{"formula": "bare (010) surface of β-Ga2O3", "case": "etch step *OH + *OH → *O + H2O(g) (H2O forming from OH and a neighbouring OH; once the site has reacted with 2 HF), 1.37 nm² surface cell", "xc": "RPBE//r2SCAN+rVV10", "remark": "not checked against measurements; the initial surface may have a lower form; the product is barely a minimum; the surface is metastable, as it has a lower form", "ΔE_rxn to the adsorbed (pre-desorption) products [eV]": 1.57}
{"formula": "non-crystalline InGaZnO4", "case": "reaction Ga-O + H2O → Ga-OH + H-O of one molecule with one Ga-O bond, at one typical 1.84 Å bond of the attacked GaO4 unit, leaving O shared by 2 Ga and 1 Zn, its other bonds at 115° and 122° to this one", "xc": "rev-vdW-DF2 on r2SCAN+rVV10 geometries", "remark": "the same calculation in r2SCAN+rVV10 missed its lab check on reaction energies; a learned potential made the glass; other bonds change too; the search is unsure in glasses with a metal; the attacked bond doesn't fully break", "energy change on reaction, starting from the free gas and the gas-free glass (negative when favoured) [eV]": 1.14}
{"formula": "reaction Al(CH3CH(CH2)CH3)I* → Al(CH3CH(CH2)CH3)* + I* on Al/Cu-terminated η2-CuAl(001) (axes b < c < a)", "xc": "optB88-vdW//rev-vdW-DF2", "remark": "this method puts whole depositions too far uphill", "reaction energy with each species adsorbed separately [eV]": -0.09}
{"formula": "NiCl2* → NiCl* + Cl* on Ni(111)", "xc": "optB88-vdW//rev-vdW-DF2", "remark": "this method puts whole depositions too far uphill", "reaction energy with each species adsorbed separately [eV]": 0.14}
{"formula": "dissociation of adsorbed HCOOH into adsorbed HCOO and H on CH2CHCHCH2-precovered Mo(110) (1.8 CH2CHCHCH2 per nm²)", "case": "surface cell area 1.12 nm²", "xc": "optB88-vdW//rev-vdW-DF2", "remark": "not checked against measurements; the layer has a lower arrangement that the search missed", "reaction energy with each species adsorbed separately [eV]": -1.35}
{"formula": "CCCHCC* → CCHCC* + C* on θ-CuAl2(101) (Al/Cu termination)", "xc": "optB88-vdW//rev-vdW-DF2", "remark": "not checked against measurements; the surface itself rearranges", "reaction energy with each species adsorbed separately [eV]": 0.75}
{"formula": "the reaction AlHCl2* → AlHCl* + Cl* on Al/Ru-terminated RuAl(110)", "xc": "optB88-vdW//rev-vdW-DF2", "remark": "this method puts whole depositions too far uphill", "reaction energy with each species adsorbed separately [eV]": -0.12}
{"formula": "reaction Zr(CH3O)(MeCp)* → Zr(MeCp)* + CH3O* on Al-terminated D023-ZrAl3(110)", "xc": "RPBE//rev-vdW-DF2", "remark": "this method puts whole depositions too far uphill", "reaction energy with each species adsorbed separately [eV]": -0.27}
{"formula": "Cl loss from cyclic CH(SiCl2)CHCHCHCH* to cyclic CH(SiCl)CHCHCHCH* and adsorbed Cl on Si-terminated Mo5Si3(110)", "xc": "RPBE//rev-vdW-DF2", "remark": "not checked against measurements", "reaction energy with each species adsorbed separately [eV]": -0.44}
{"formula": "a-Si3N4 with 4.3 NH2/nm² and 4.3 NH/nm²", "case": "etch step (*N)2(*NH)Si(NH2) + HCl(g) → (*N)2SiCl(NH2)···*NH2 (HCl adding across the Si-N back bond (to *NH)), at the Si initially bound to N at 1.71, 1.71, 1.81 and 1.85 Å, lateral cell area 1.16 nm²", "xc": "RPBE//r2SCAN+rVV10", "remark": "not checked against measurements; its edge-sharing tetrahedra may be unusually reactive; one patch of a glass that a learned potential made; one site of one small amorphous model; other bonds change too; the surface is metastable, as it has a lower form", "energy of reaction (infinitely separated reactants to product) [eV]": -2.00}
{"formula": "4H-SiC(0001), with one H on each top Si atom", "case": "etch step (*C)3Si• + SF4(g) → (*C)3SiF + SF3(g) (the dangling bond taking F from SF4), 0.98 nm² cell", "xc": "HSE06-D3(BJ)//r2SCAN+rVV10", "remark": "not checked against measurements; a structure isn't fully relaxed; on the hexagonally stacked one of this polytype's two terraces", "reaction energy from separated reactants to separated products [eV]": -2.52, "desorption energy E_des of the volatile product [eV]": 0.25}
{"formula": "the reaction CHC(O)CCHCHC* → CCHCHCCO* + CH* on Pt(111)", "xc": "r2SCAN+rVV10//rev-vdW-DF2", "remark": "not checked against measurements", "reaction energy with each species adsorbed separately [eV]": -0.84}